Calculated properties

r2SCAN-D4//ωB97X-D3(BJ) predicts that the gas-phase dissociative electron attachment e⁻ + Mg(NH2)(OiPr) → Mg(NH2) + OiPr⁻ (remark: not checked against measurements) has a thermodynamic energy threshold E_thr at 0 K of 2.22 eV.

CCSD(T)//ωB97X-D3(BJ) gives the gas-phase dissociative electron attachment e⁻ + BCl2(OMe) → BCl2 + OCH3⁻ (remark: not checked against measurements) a thermodynamic energy threshold E_thr at 0 K of 4.32 eV.

B2GP-PLYP-D3(BJ)//ωB97X-D3(BJ) gives the gas-phase dissociative ionization e⁻ + InCl2(OSiMe3) → InCl2⁺ + OSiMe3 + 2 e⁻ (remark: not checked against measurements) a thermodynamic energy threshold E_thr at 0 K of 11.92 eV.

B2GP-PLYP-D3(BJ)//ωB97X-D3(BJ) gives gas-phase negative ion formation via e⁻ + AlF3(C2H4) → AlF2(C2H4)⁻ + F (remark: not checked against measurements) a thermodynamic energy threshold E_thr at 0 K of 4.49 eV.

PBE0-D3(BJ)//ωB97X-D3(BJ) gives the gas-phase dissociative ionization e⁻ + IrCp(CO)(N2) → Ir(CO)(N2)⁺ + Cp + 2 e⁻ (remark: not checked against measurements) a thermodynamic energy threshold E_thr at 0 K of 11.81 eV.

ωB97M-V//ωB97X-D3(BJ) predicts that the gas-phase ion-pair formation e⁻ + SnH2Et2 → SnHEt2⁺ + H⁻ + e⁻ (remark: not checked against measurements) has a thermodynamic energy threshold E_thr at 0 K of 8.95 eV.

PBE0-D3(BJ)//ωB97X-D3(BJ) predicts that Cl⁻ production by DEA to gas-phase ReOCl2 with ReOCl as the neutral fragment (remark: not checked against measurements) has a thermodynamic energy threshold E_thr at 0 K of 0.81 eV.

B2GP-PLYP-D3(BJ)//ωB97X-D3(BJ) gives the electron-induced loss of a singly charged fluorine cation from gas-phase ZrF3(NH2) leaving neutral ZrF2(NH2) and 2 free electrons (remark: not checked against measurements) a thermodynamic energy threshold E_thr at 0 K of 24.03 eV.

r2SCAN-D4//ωB97X-D3(BJ) predicts that dissociative electron attachment to gas-phase FeO producing Fe⁻ and O (remark: not checked against measurements) has a thermodynamic energy threshold E_thr at 0 K of 4.48 eV.

r2SCAN-D4//ωB97X-D3(BJ) gives the gas-phase dissociative ionization e⁻ + Zn(nBu) → Zn⁺ + nBu + 2 e⁻ (remark: not checked against measurements) a thermodynamic energy threshold E_thr at 0 K of 9.93 eV.

r2SCAN-D4//ωB97X-D3(BJ) gives the capture of a free electron by vapor-phase CF3CH2CHF2 with dissociation to CF3CH2⁻ + CHF2 (parent molecule: 1,1,1,3,3-pentafluoropropane) (remark: not checked against measurements) a thermodynamic energy threshold E_thr at 0 K of 2.37 eV.

B2GP-PLYP-D3(BJ)//ωB97X-D3(BJ) predicts that the gas-phase ion-pair formation e⁻ + HfCl3(OiPr) → HfCl2(OiPr)⁺ + Cl⁻ + e⁻ (remark: not checked against measurements) has a thermodynamic energy threshold E_thr at 0 K of 8.75 eV.

B2GP-PLYP-D3(BJ)//ωB97X-D3(BJ) predicts that the gas-phase ion-pair formation e⁻ + SiF2(OEt) → SiF(OEt)⁺ + F⁻ + e⁻ (remark: not checked against measurements) has a thermodynamic energy threshold E_thr at 0 K of 10.39 eV.

ωB97M-V//ωB97X-D3(BJ) gives the electron-induced loss of a singly charged hydrogen cation from gas-phase GeHBr2 leaving neutral GeBr2 and 2 free electrons (remark: not checked against measurements) a thermodynamic energy threshold E_thr at 0 K of 14.77 eV.

B2GP-PLYP-D3(BJ)//ωB97X-D3(BJ) gives the gas-phase DEA pathway from CoCl(OH) to the fragment anion OH⁻ and its neutral counterpart CoCl (remark: not checked against measurements; spin-contaminated; an electronic state is unsure) a thermodynamic energy threshold E_thr at 0 K of 2.79 eV.

ωB97M-V//ωB97X-D3(BJ) predicts that the electron-induced loss of a singly charged oxygen cation from gas-phase MoO2Br2 leaving neutral MoOBr2 and 2 free electrons (remark: not checked against measurements) has a thermodynamic energy threshold E_thr at 0 K of 19.50 eV.

ωB97M-V//ωB97X-D3(BJ) predicts that the electron-induced loss of a singly charged oxygen cation from gas-phase Ga(O)H leaving neutral GaH and 2 free electrons (remark: not checked against measurements) has a thermodynamic energy threshold E_thr at 0 K of 17.95 eV.

r2SCAN-D4//ωB97X-D3(BJ) gives the gas-phase dissociative electron attachment e⁻ + NsBu2 → CH3CH2CHNCH(CH3)CH2CH3 + CH3⁻ (parent molecule: di-sec-butylaminyl radical) (remark: not checked against measurements) a thermodynamic energy threshold E_thr at 0 K of 0.94 eV.

PBE0-D3(BJ)//ωB97X-D3(BJ) predicts that the gas-phase dissociative electron attachment e⁻ + AsCl2(OEt) → AsCl2⁻ + OEt (remark: not checked against measurements; a ground state's spin is unsure; a structure keeps a stray imaginary mode) has a thermodynamic energy threshold E_thr at 0 K of 1.33 eV.

CCSD(T)//ωB97X-D3(BJ) predicts that the gas-phase dissociative ionization e⁻ + InMe(nPr) → InMe + nPr⁺ (rearranged) + 2 e⁻ (remark: not checked against measurements) has a thermodynamic energy threshold E_thr at 0 K of 8.18 eV.

B2GP-PLYP-D3(BJ)//ωB97X-D3(BJ) predicts that the gas-phase dissociative ionization e⁻ + MgCl(NEt2) → MgCl + NEt2⁺ (rearranged) + 2 e⁻ (remark: not checked against measurements) has a thermodynamic energy threshold E_thr at 0 K of 8.08 eV.

ωB97M-V//ωB97X-D3(BJ) predicts that the gas-phase dissociative ionization e⁻ + MeOH → CH3⁺ + OH + 2 e⁻ (parent molecule: methanol) has a thermodynamic energy threshold E_thr at 0 K of 13.63 eV.

PBE0-D3(BJ)//ωB97X-D3(BJ) predicts that the electron-impact fragmentation of Re(OH)2 gas into the positive ion Re(OH)⁺ and the negative ion OH⁻ (remark: not checked against measurements; includes a large, rough spin-orbit shift; a ground state's spin is unsure) has a thermodynamic energy threshold E_thr at 0 K of 10.52 eV.

PBE0-D3(BJ)//ωB97X-D3(BJ) gives the gas-phase dissociative ionization e⁻ + BMe2(NMe2) → BMe2⁺ + NMe2 + 2 e⁻ (remark: not checked against measurements) a thermodynamic energy threshold E_thr at 0 K of 11.16 eV.